With harmonic transition-state theory on r²SCAN+rVV10//rev-vdW-DF2, we obtain for the reaction Rh(CH2CHCHCH2)(Cp)* → Rh(cyclo[CCHCHCHCH])(CH2CHCHCH2)* + H* on Rh(111) precovered with 1.9 (Cp) per nm² (1.57 nm² cell) (remark: the same calculation in rev-vdW-DF2 missed its lab check on clean surfaces' barriers; the slab's lower magnetic state isn't used; may be too fast, as any rise to the separated fragments isn't counted) a log10 of the reaction probability per collision from the gas (300 °C, if the layer doesn't block it) of 0.0.

Calculations on the decomposition of surface-bound MoO₂F₂ to surface-bound MoOF₂ and O on Mo(110) with 10.7 coadsorbed F atoms per nm² (A = 1.12 nm²) with harmonic transition-state theory on RPBE//rev-vdW-DF2 (remark: the layer has a lower arrangement that the search missed; the layer rearranges into a higher form than its reference, and a lower one may exist; only an estimate, as no saddle converged; may be too fast, as any rise to the separated fragments isn't counted) yield a log10 of the reaction probability per collision from the gas (300 °C, if the layer doesn't block it) of 0.0.

Calculations on the reaction Ru(MeCp)2* → Ru(MeCp)* + (MeCp)* on Ru(0001) precovered with 7.5 CO per nm² (A = 1.59 nm²) with harmonic transition-state theory on RPBE//rev-vdW-DF2 (remark: any barrier to entering the layer is left out; may be too fast, as any rise to the separated fragments isn't counted) yield a log10 of the reaction probability per collision from the gas (300 °C, if the layer doesn't block it) of -31.9.

With harmonic transition-state theory on RPBE//rev-vdW-DF2, we obtain for SiH(CH₃)₃* → Si(CH₃)₃* + H* on Ir(111) already carrying 7.8 × 10¹⁴ CH₃/cm² (A = 1.03 nm²) (remark: the barrier may be too high, as the path starts above the reactants' lowest state; the layer rearranges into a higher form than its reference, and a lower one may exist; may be too fast, as any rise to the separated fragments isn't counted) a log10 of the reaction probability per collision from the gas (300 °C, if the layer doesn't block it) of -33.8.